InGaZnO₄ in a low-density amorphous state at 5.24 g/cm³, mean spectrum of 8 random O atoms, sample 3, generated by quenching, no defect introduced, smeared by 1 eV, energy axis anchored to the peak position measured for ZnO
functional: LAK with a full core hole on r²SCAN geometries
remark: such values missed their lab check; a learned potential made the glass
O K-edge onset energy (σ = 0.25 Mb): 531.91 eV
O K-edge XAS centroid (528–548 eV): 538.44 eV
oxygen K-edge absorption peak energy (1st of 2 peaks): 533.8 eV
energy of the 2nd of 2 peaks in the O K-edge XANES: 535.9 eV